Y₄MgAg₅ [P4/mmm, no. 123] by r2SCAN → permittivity at 633 nm (ε1) -5.6, permittivity at 633 nm (ε2) 10
CaCuAl [P-62m, no. 189] by r2SCAN → permittivity at 633 nm (ε1) -4.6, permittivity at 633 nm (ε2) 14
BaHfBi₂ [R-3m, no. 166] by r2SCAN+rVV10 → permittivity at 633 nm (ε1) 3.6, permittivity at 633 nm (ε2) 11
La₂Zn₄In₃Al [P-4m2, no. 115] by r2SCAN → permittivity at 633 nm (ε1) -1.9, permittivity at 633 nm (ε2) 25
Ti3Au2In3 [P-62m] by r2SCAN → permittivity at 633 nm (ε1) 1.3, permittivity at 633 nm (ε2) 21
CoNiAs2 [P-3m1] by r2SCAN → permittivity at 633 nm (ε1) -6.0, permittivity at 633 nm (ε2) 15
Mg₆In₅Sn [Cmmm, no. 65] by r2SCAN → permittivity at 633 nm (ε1) -24, permittivity at 633 nm (ε2) 31
Sr2CaPdPt6B2 [R-3m] by r2SCAN → permittivity at 633 nm (ε1) -7.4, permittivity at 633 nm (ε2) 16
Y₂RuAuC [P4/mmm, no. 123] by r2SCAN → permittivity at 633 nm (ε1) -1.2, permittivity at 633 nm (ε2) 14
Ca2Ir2Ge [C2/c] by r2SCAN → permittivity at 633 nm (ε1) 6.7, permittivity at 633 nm (ε2) 13
Sc3Ru2RhAl3 [P-62m] by r2SCAN → permittivity at 633 nm (ε1) -2.6, permittivity at 633 nm (ε2) 31
Sr₆Ag₅Au [Cmmm, no. 65] by r2SCAN → permittivity at 633 nm (ε1) 0.18, permittivity at 633 nm (ε2) 7.4
Sc₂SbTe [P4/mmm, no. 123] by r2SCAN+rVV10 → permittivity at 633 nm (ε1) 5.6, permittivity at 633 nm (ε2) 9.0
Sc2Rh4GaGe [P4/mmm] by r2SCAN → permittivity at 633 nm (ε1) 3.7, permittivity at 633 nm (ε2) 20
MgIr₂Al₂ [P4/mbm, no. 127] by r2SCAN → permittivity at 633 nm (ε1) -8.5, permittivity at 633 nm (ε2) 15
Sr₂GeSi [P2₁/m, no. 11] by r2SCAN → permittivity at 633 nm (ε1) 14, permittivity at 633 nm (ε2) 7.2
Cu₆Au₈Ga [R-3, no. 148] by r2SCAN → permittivity at 633 nm (ε1) -13, permittivity at 633 nm (ε2) 7.4
YScNiRu [P4mm] by r2SCAN → permittivity at 633 nm (ε1) -3.0, permittivity at 633 nm (ε2) 13
La₂Co₂SnSi [P4mm, no. 99] by r2SCAN → permittivity at 633 nm (ε1) 5.3, permittivity at 633 nm (ε2) 14
HfNbIn₂ [P4/mmm, no. 123] by r2SCAN → permittivity at 633 nm (ε1) 0.85, permittivity at 633 nm (ε2) 17
Ce₃B₂N₄ [Immm, no. 71] by r2SCAN → permittivity at 633 nm (ε1) 7.0, permittivity at 633 nm (ε2) 8.0
Cu15Ga [P4/mmm] by r2SCAN → permittivity at 633 nm (ε1) -12, permittivity at 633 nm (ε2) 7.3
BaCa2Mg3 [P4/mmm] by r2SCAN → permittivity at 633 nm (ε1) -6.5, permittivity at 633 nm (ε2) 12
MgAu₆Al₅ [Cmmm, no. 65] by r2SCAN → permittivity at 633 nm (ε1) -31, permittivity at 633 nm (ε2) 21
Pd₂AgTl [P4/mmm, no. 123] by r2SCAN → permittivity at 633 nm (ε1) -7.7, permittivity at 633 nm (ε2) 20
Pd₃Au₇ [C2/m, no. 12] by r2SCAN → permittivity at 633 nm (ε1) -7.0, permittivity at 633 nm (ε2) 15
Mg5Pt6Ge [Cmmm] by r2SCAN → permittivity at 633 nm (ε1) -6.1, permittivity at 633 nm (ε2) 15
CaGaAl [P4/nmm] by r2SCAN → permittivity at 633 nm (ε1) 10, permittivity at 633 nm (ε2) 32
LaCoSi3 [I4mm] by r2SCAN → permittivity at 633 nm (ε1) 3.6, permittivity at 633 nm (ε2) 25
CaIrPdGe₂ [I-4m2, no. 119] by r2SCAN → permittivity at 633 nm (ε1) -3.7, permittivity at 633 nm (ε2) 13
Sc5Ag3 [P63/mcm] by r2SCAN → permittivity at 633 nm (ε1) -4.5, permittivity at 633 nm (ε2) 15
CaFe₅As₃ [P2₁/m, no. 11] by r2SCAN → permittivity at 633 nm (ε1) 3.1, permittivity at 633 nm (ε2) 18